Crystal & Space group & System & Theory & Remark & Result \\
\hline
α-cristobalite SiO₂(101) terminated by 4.9 non-geminal single silanol groups per nm² & - & reaction O-H* + O-AlCl2* → (O)2AlCl* + HCl (later ligand exchange; following O-H* + AlCl3 → O-AlCl2* + HCl; the grafted Al is bonded to one O and one OH of the surface), cell cross-section 1.63 nm² parallel to the surface & rev-vdW-DF2//r²SCAN+rVV10 & not checked against measurements & net reaction energy to the desorbed, separated products 1.36 eV; overall reaction energy to separated products, best site found 1.28 eV; ΔE_r to the adsorbed product state, prior to desorption 1.15 eV; desorption energy of the volatile product 0.21 eV \\
alumina & - & recoiling O atom, corundum, PKA CN = 4 (Al), N = 190 atoms, T = 0 K, impulse ~3° off [0001] and 49° off a PKA→ligand vector, impact parameter b = 0.3 Å for the O atom 4.3 Å ahead, one MD run with E_PKA = 35.7 eV & RPBE on r²SCAN geometries & not checked against measurements & stored defect energy after relaxation 10.92 eV \\
amorphous GaZnO_x (Ga/Zn = 1/5) & - & Zn atom (bonded to 4 O; 3.94 Å from the defect) at an O vacancy holding one H (charge -1; as H on metal; the missing O was bonded to 4 Zn; nearest metals Zn at 1.7 Å, Zn at 2.1 Å, Zn at 2.2 Å, Zn at 2.7 Å and Ga at 3.1 Å) & r2SCAN & not checked against measurements; a learned potential made the glass; it may ionize in a larger cell; metals trap two of the electrons, and in HSE06 such forms are almost never as stable as charge +1; without the cell's charged background, about 0.2 eV higher per unit of positive charge; with the core hole its sign may differ & Zn 1s binding energy shift in the initial-state approximation, relative to the Zn mean in the pristine film 0.35 eV; initial-state contribution to the Zn 1s binding energy shift, referenced to the same atom with no defect present 0.21 eV \\
amorphous InGaZnO4 of low density (5.53 g/cm³) & - & Ga atom (neighbours O at 1.83, 1.85 and 1.90 Å; nearest metal Zn at 2.87 Å; 1.69 Å from the defect) with the most spin in its sphere at an O vacancy (charge +1; the missing O was bonded to 1 In, 1 Ga and 1 Zn; nearest metals Ga at 1.7 Å, Zn at 1.9 Å, In at 2.3 Å, Ga at 2.8 Å and Ga at 3.3 Å) & r2SCAN & a learned potential made the glass; this form is never the stable one in HSE06 & s-like net spin within the atom's PAW radius 0.082 electrons; p component of the local spin magnetization in the PAW sphere 0.097 electrons; spin-up minus spin-down d occupation in the atom's PAW sphere 0.010 electrons \\
amorphous In-Ga-Zn-O (In:Ga:Zn = 1:2:1) & - & O atom (bonded to 2 Ga and 1 Zn; 2.76 Å from the defect) at an O vacancy holding one H (charge -1; as H on metal; the missing O was bonded to 3 Ga; nearest metals Ga at 1.4 Å, Zn at 2.0 Å, Ga at 2.3 Å, Zn at 3.0 Å and Ga at 3.2 Å) & LAK on r²SCAN geometries & such values missed their lab check; a learned potential made the glass; metals trap two of the electrons, and in HSE06 such forms are almost never as stable as charge +1 & ¹⁷O quadrupole coupling C_Q (eQV_zz/h) 4.87 MHz \\
amorphous In-Zn oxide (In:Zn = 1:1) & - & O atom (neighbours Zn at 1.97 Å (which has 3 O), In at 2.12 Å (5 O), In at 2.23 Å (5 O), In at 2.27 Å (6 O); 2.7 Å from the defect) at an O vacancy (charge +2; the missing O was bonded to 2 In and 2 Zn; nearest metals Zn at 2.3 Å, In at 2.5 Å, In at 2.7 Å, Zn at 3.1 Å and Zn at 3.2 Å) & r²SCAN ΔSCF & not checked against measurements; a learned potential made the glass; without the cell's charged background, about 0.2 eV higher per unit of positive charge & O 1s BE shift vs. mean O BE of the defect-free film 0.39 eV \\
clean Ru(0001) & - & (cyclopentadienyl)tris(dimethylamido)hafnium adsorbed on a full inhibitor layer of 1,3-dimethylimidazol-2-ylidene (bound by IMe → C5H7N2* + ½ H2; 3.8 per nm²), cell footprint 1.57 nm² & r²SCAN+rVV10 & - & interatomic distance of the closest molecule–inhibitor hydrogen–hydrogen pair 2.10 Å; height of the precursor's Hf relative to the undisturbed layer's topmost non-H atom 4.0 Å; net Bader charge on the adsorbed molecule -0.02 e \\
dissociation of adsorbed CH₃CH(CH₂)OH into adsorbed CH₃C(CH₂)OH and H on Cu(111) & - & - & rev-vdW-DF2 & this method missed its lab check & forward activation barrier from the adsorbed reactant 0.79 eV \\
wurtzite GaN with B on 25% of the cation sites & - & stress-free, one quasi-random Ga36B12N48 cell, single domain & r2SCAN & the same calculation in r2SCAN+rVV10 missed its lab check & d33 0.1 pm/V; d31 -0.6 pm/V; d15 -1.3 pm/V; piezoelectric strain coefficient d33,f of a laterally clamped film, along c -0.26 pm/V \\
amorphous In-Ga-Zn-O (In:Ga:Zn = 3:1:2) & - & O atom (bonded to 1 In, 2 Ga and 1 Zn; 3.42 Å from the defect) at an O vacancy holding two H (charge 0; as two H on metals; the missing O was bonded to 2 In and 1 Ga; nearest metals In at 1.8 Å, Ga at 2.1 Å, In at 2.4 Å, Ga at 3.1 Å and Zn at 3.4 Å) & LAK on r²SCAN geometries & such values missed their lab check; a learned potential made the glass; includes a lasting rearrangement of the glass & ¹⁷O quadrupole coupling C_Q (eQV_zz/h) 3.27 MHz \\
surface reaction CH₃CC(O)CCHCHC* + O* ⟶ CH₂CC(O)CCHCHC* + OH* on the Ir(111) slab & - & - & r²SCAN+rVV10//rev-vdW-DF2 & the same calculation in rev-vdW-DF2 missed its lab check & barrier height from the separately adsorbed reactants 1.36 eV \\
cobalt monoboride & #62 & r2SCAN-relaxed structure, b < c < a & PBEsol & it has a gap, or nearly one, in some functional, so may be no metal & ρλ along the a axis at constant λ 123 ×10⁻¹⁶ Ω m²; ρλ along the b axis at constant λ 121 ×10⁻¹⁶ Ω m²; resistivity–mean free path product for transport along c, constant-λ approximation 126 ×10⁻¹⁶ Ω m²; resistivity times electron mean free path (same λ for all states, from the directional mean of the conductivity) 123 ×10⁻¹⁶ Ω m² \\
gas-phase dissociative ionization e⁻ + ZrCp(NMe2)2 → Zr(NMe2)2 + Cp⁺ + 2 e⁻ & - & - & r²SCAN-D4//ωB97X-D3(BJ) & not checked against measurements; a ground state's spin is unsure & thermochemical onset at 0 K 12.45 eV \\
P on Se's site beside a vacancy of Se in the same plane in free-standing monolayer 2H-WSe2 & - & - & rev-vdW-DF2 & such values missed their lab check & (0/−) charge transition level above the VBM 0.49 eV; (0/−) charge transition level below the CBM 1.11 eV; vacuum-aligned ε(0/-1) -4.83 eV \\
cubic diamond (carbon) & - & Cu on a lattice site (CuC), μ_tot(q = -1) = 2 μB, μ_tot(q = -2) = 1 μB & HSE06 & the carrier changes its orbital on the way; from an extrapolated curve; such barriers missed their lab check, and real ones can be far lower & classical electron trapping barrier from configuration-coordinate potential energy curves, defect charge -1 before capture 2.11 eV \\
Si(111) with one H on each top Si atom & - & etch step Cl2(g) → Cl (on a further Si) + Cl (on a further Si), with the surface's Si-Si and Si-Si and Si-H parted (the first reaction of Cl2 near the Si-Si back bond of (*Si)2SiCl2; once the site has reacted with 1 HCl), simulation cell with a 1.15 nm² cross-section parallel to the surface & r²SCAN+rVV10 & - & Cl–Cl distance at the saddle point, bond broken by the reaction 2.44 Å; lower limit of the imaginary vibrational frequency at the transition state 356 1/cm \\